{"formula": "LiC", "sg": "Immm", "case": "+3% biaxial strain in the (010) plane", "xc": "DFT-PBE", "average electron effective mass [m₀]": 0.66}
{"formula": "ordered In0.5Al0.5N", "sg": "Pmn21, #31", "case": "+3% biaxial strain in the (001) plane, other dimensions held", "xc": "PBE+D3(BJ)", "average electron effective mass [m₀]": 0.15}
{"formula": "GeSn2N4", "sg": "P21/m, #11", "case": "+2% uniaxial strain along [001], other dimensions held", "xc": "DFT-PBEsol", "average electron effective mass [m₀]": 0.11}
{"formula": "AgBF4", "sg": "Cmcm, #63", "xc": "LAK", "average electron effective mass [m₀]": 0.64}
{"formula": "GaAlP2", "sg": "P3m1", "case": "+1% uniaxial strain along [0001], other dimensions held", "xc": "PBE+D3(BJ)", "average electron effective mass [m₀]": 0.29}
{"formula": "NaLaHfTiO6", "sg": "F-43m, #216", "xc": "LAK", "remark": "doubtful", "average electron effective mass [m₀]": 0.69}
{"formula": "barium lead zirconium oxide (BaPbZr2O6)", "sg": "Pmm2, #25", "case": "-1.6% uniaxial strain along [001]", "xc": "DFT-PBEsol", "average electron effective mass [m₀]": 0.70}
{"formula": "InGaS2", "case": "sheet", "xc": "DFT-PBEsol", "average electron effective mass [m₀]": 0.21}
{"formula": "calcium barium tin oxide (CaBaSn2O6)", "sg": "P4/mmm, #123", "xc": "DFT-PBE", "average electron effective mass [m₀]": 0.17}
{"formula": "Cd2Hg2Cl3I5", "sg": "Pmm2, #25", "case": "+3% biaxial strain in the (001) plane", "xc": "rSCAN", "average electron effective mass [m₀]": 0.27}
{"formula": "Ta3SbO10", "sg": "Pmm2, #25", "xc": "optB88-vdW", "average electron effective mass [m₀]": 0.61}
{"formula": "Pb2SnSe2Te", "sg": "I4mm", "xc": "GLLB-SC", "average electron effective mass [m₀]": 0.31}
{"formula": "zirconium tin sulfide (ZrSn3S8)", "sg": "R-3m, #166", "xc": "LDA (VWN)", "average electron effective mass [m₀]": 0.47}
{"formula": "AgCuCl2", "sg": "P3m1", "xc": "DFT-PBE", "average electron effective mass [m₀]": 0.21}
{"formula": "hafnium zirconium titanium oxide (HfZrTi2O8)", "sg": "C222, #21", "xc": "DFT-PBE", "remark": "doubtful", "average electron effective mass [m₀]": 0.81}
{"formula": "ordered Ge2.5Si0.5N4", "sg": "F-43m, #216", "xc": "GLLB-SC", "average electron effective mass [m₀]": 0.39}